First-principles data

non-crystalline InGaZnO4, O atom (bonded to 1 In and 2 Ga; 2.80 Å from the defect) at an O vacancy (charge +2; the missing O was bonded to 2 In and 1 Ga; nearest metals Ga at 2.1 Å, In at 2.5 Å, In at 2.5 Å, Ga at 2.6 Å and Ga at 3.3 Å) / LAK on r2SCAN geometries (remark: such values missed their lab check; a learned potential made the glass) / ¹⁷O NMR quadrupolar coupling parameter C_Q 5.11 MHz